{"compound": "La2Cu2Ga", "space_group": "Immm", "system": "(100) facet, 8.6 Å thick film", "method": "r2SCAN+SOC", "density of states within about 0.2 eV of the Fermi energy [states/eV per atom]": 0.791}
{"compound": "ordered Hf0.4Zr0.6N", "space_group": "I4/mmm", "method": "PBEsol", "density of states within about 0.2 eV of the Fermi energy [states/eV per atom]": 0.319, "polycrystalline shear modulus in the Voigt-Reuss-Hill approximation [GPa]": 170.8, "VRH Young's modulus [GPa]": 424.7, "single-crystal elastic constant C11 [GPa]": 489.1, "single-crystal elastic constant C12 [GPa]": 229.6, "single-crystal elastic constant C13 [GPa]": 106.8}
{"compound": "MgYAl4", "system": "(100)-oriented film, ~9 Å slab cut parallel to the {11-20} planes of the hexagonal parent structure", "method": "BLYP", "density of states within about 0.2 eV of the Fermi energy [states/eV per atom]": 0.502}
{"compound": "PtCu2", "space_group": "P-3m1", "system": "(10-10) facet, 4.6 Å thick film", "method": "r2SCAN+D3(BJ)-ATM+SOC", "density of states within about 0.2 eV of the Fermi energy [states/eV per atom]": 0.535}
{"compound": "Hf5CoZn4", "space_group": "P4/mmm", "system": "(110) facet, 9.1 Å thick film", "method": "r2SCAN+rVV10", "density of states within about 0.2 eV of the Fermi energy [states/eV per atom]": 0.792}
{"compound": "Zr2AuAg", "space_group": "I4/mmm", "system": "(100) surface, 8.5 Å film", "method": "r²SCAN", "remark": "doubtful", "density of states within about 0.2 eV of the Fermi energy [states/eV per atom]": 1.227}
{"compound": "FeIr2Rh", "system": "(100)-oriented film, ~8 Å slab cut parallel to {110} of the tetragonal parent structure, with Co occupying the outermost Fe sites", "method": "r²SCAN", "density of states within about 0.2 eV of the Fermi energy [states/eV per atom]": 0.900, "DOS spin polarization near E_F [%]": -9.27, "largest local spin magnetic moment μ_spin [Bohr magnetons]": 3.259}
{"compound": "HfMoN", "space_group": "P4/nmm", "method": "PBEsol", "density of states within about 0.2 eV of the Fermi energy [states/eV per atom]": 0.398, "polycrystalline shear modulus in the Voigt-Reuss-Hill approximation [GPa]": 155.9, "VRH Young's modulus [GPa]": 392.9, "single-crystal elastic constant C11 [GPa]": 499.1, "single-crystal elastic constant C12 [GPa]": 161.1, "single-crystal elastic constant C13 [GPa]": 157.6}
{"compound": "TiRuRhZn", "space_group": "P4mm", "system": "(110) surface, 8.6 Å film", "method": "rev-vdW-DF2", "density of states within about 0.2 eV of the Fermi energy [states/eV per atom]": 0.645}
{"compound": "BaMgZn2Ga2", "space_group": "P-3m1", "system": "(11-20) facet, 8.8 Å thick film", "method": "HSE12s", "density of states within about 0.2 eV of the Fermi energy [states/eV per atom]": 0.474}
{"compound": "NiCu5", "space_group": "P-3m1", "system": "(10-10) facet, 8.7 Å thick film", "method": "r2SCAN+rVV10", "density of states within about 0.2 eV of the Fermi energy [states/eV per atom]": 0.482, "DOS spin polarization near E_F [%]": -30.76, "largest local spin magnetic moment μ_spin [Bohr magnetons]": 0.579}
{"compound": "Ru3Pt2Ag", "space_group": "Cm", "system": "(010) facet, 8.1 Å thick film", "method": "LDA", "density of states within about 0.2 eV of the Fermi energy [states/eV per atom]": 1.377}